First-principles data

Formula, Space group, System, Method, Formation energy [eV/atom], observed
Zn2CuPd, Fm-3m, -, DFT-r2SCAN, -0.33, -
Ir4FeMn5, I41md, -, DFT-r2SCAN, -0.37, -
Fe2CuO4, C2/c, -, r2SCAN+rVV10, -1.44, "Fe2CuO4 (tetragonal, I41/amd): formation enthalpy -969 kJ/mol (298 K)"
FeCsF6, R-3, -, DFT-r2SCAN, -2.41, -
SrLiF3, Pnma, -, r2SCAN+rVV10, -3.83, -
Li2KSb, Pmmn, -, DFT-HSE06, -0.66, -
SnAl2O4, Ama2, -, r2SCAN+rVV10, -2.72, -
InCuRh2, P4/mmm, no spin, DFT-r2SCAN, -0.19, -
Mg2NF, I41/amd, -, DFT-r2SCAN, -2.02, -
Bi3Sb, Pmc21, -, DFT-r2SCAN, 0.01, -
ReCr4VAs2, P-4m2, -, DFT-PBE, -0.04, -
Na2FeTeO6, R3, -, r2SCAN+U, -1.56, -
ZrSrSiO5, C2/c, -, DFT-r2SCAN, -3.43, -
TlSbSe2, P-1, -, DFT-r2SCAN, -0.39, -
BiLi2K, P63/mmc, -, r2SCAN+rVV10, -0.57, -
PtCa2, Pnnm, -, DFT-PBE, -0.69, -